First-principles data

[BLYP] MoS2, sheet: mean 2D Young's modulus = 107.5 N/m